First-principles data

Q: What does DFT-PBEsol give for ordered Sc0.5Ga0.5N (space group C2/m, #12)?
A: The density is 5.771 g/cm³, the mean distance to the nearest neighbour is 2.161 Å and the mean distance from Ga to its 6 nearest neighbours is 2.149 Å.

Task: estimate the DFT-PBEsol result for GaAlPbO4 (space group Cc, #9).
Answer: density 5.969 g/cm³, mean distance to the nearest neighbour 1.852 Å, lattice constant a 5.172 Å, lattice constant b 9.291 Å, lattice constant c 8.520 Å and β of the conventional cell 90.02 °